First-principles data

## unimolecular decomposition of IrOCl4(g) to IrCl4(g) and O(g)
B2GP-PLYP-D3(BJ)//ωB97X-D3(BJ) results
remark: not checked against measurements
bond dissociation energy at 0 K: 3.28 eV

## gas-phase dissociation InMe(OMe) → InMe + OCH3
PBE0-D3(BJ)//ωB97X-D3(BJ) results
remark: not checked against measurements
bond dissociation energy at 0 K: 1.76 eV

## unimolecular decomposition of SiH3(OH)(g) to SiH2(OH)(g) and H(g)
r2SCAN-D4//ωB97X-D3(BJ) results
remark: not checked against measurements
bond dissociation energy at 0 K: 3.73 eV

## the gas-phase dissociation BHMeCl → BHCl + CH3
B2GP-PLYP-D3(BJ)//ωB97X-D3(BJ) results
remark: not checked against measurements
bond dissociation energy at 0 K: 4.42 eV

## gas-phase reaction Sn(allyl) → Sn + allyl
PBE0-D3(BJ)//ωB97X-D3(BJ) results
remark: not checked against measurements; an atom's spin-orbit lowering may be too small
bond dissociation energy at 0 K: 2.05 eV

## gas-phase dissociation SnMe(OMe)3 → Sn(OMe)3 + CH3
PBE0-D3(BJ)//ωB97X-D3(BJ) results
remark: not checked against measurements
bond dissociation energy at 0 K: 2.75 eV

## gas-phase TeH(NCO) fragmentation yielding TeH and NCO
r2SCAN-D4//ωB97X-D3(BJ) results
remark: not checked against measurements
bond dissociation energy at 0 K: 2.31 eV

## unimolecular decomposition of CCl2BrI(g) to CCl2Br(g) and I(g)
B2GP-PLYP-D3(BJ)//ωB97X-D3(BJ) results
remark: not checked against measurements
bond dissociation energy at 0 K: 1.63 eV

## unimolecular decomposition of As2H4(g) to AsH2AsH(g) and H(g), parent molecule: diarsane
B2GP-PLYP-D3(BJ)//ωB97X-D3(BJ) results
remark: not checked against measurements
bond dissociation energy at 0 K: 2.96 eV

## dissociation of gaseous Ga(SiH3) into Ga and SiH3
r2SCAN-D4//ωB97X-D3(BJ) results
remark: not checked against measurements
bond dissociation energy at 0 K: 2.13 eV

## gas-phase CF3SH fragmentation yielding CF3 and SH, parent molecule: trifluoromethanethiol
CCSD(T)//ωB97X-D3(BJ) results
remark: not checked against measurements
bond dissociation energy at 0 K: 3.28 eV

## gas-phase dissociation tBuNHNH2 → tBu + N2H3, parent molecule: tert-butylhydrazine
B2GP-PLYP-D3(BJ)//ωB97X-D3(BJ) results
remark: not checked against measurements
bond dissociation energy at 0 K: 2.64 eV

## gas-phase dissociation ZrCp(NMe2)2 → ZrCp(NMe2) + NMe2
ωB97M-V//ωB97X-D3(BJ) results
remark: not checked against measurements
bond dissociation energy at 0 K: 3.88 eV

## the gas-phase dissociation MoOF2 → MoOF + F
CCSD(T)//ωB97X-D3(BJ) results
remark: not checked against measurements; some of this molecule's thresholds have a large triples correction
bond dissociation energy at 0 K: 5.51 eV

## gas-phase dissociation SiH(NEt2) → SiH + NEt2
ωB97M-V//ωB97X-D3(BJ) results
remark: not checked against measurements
bond dissociation energy at 0 K: 4.05 eV

## the gas-phase dissociation BHF → BH + F
r2SCAN-D4//ωB97X-D3(BJ) results
remark: not checked against measurements
bond dissociation energy at 0 K: 6.81 eV